GeSb2Se2Te2 in R3m, #160; r2SCANh; calculated smallest direct gap 0.602 eV
ordered MgSe0.75Te0.25 in Cm, #8, neutral antisite Se on the Mg sublattice (Se_Mg) (site 2 of 4), 32-atom cell; DFT (PBEsol); average outward movement of the atoms coordinating the defect site 0.058 Å; maximum atomic displacement in the host lattice 0.262 Å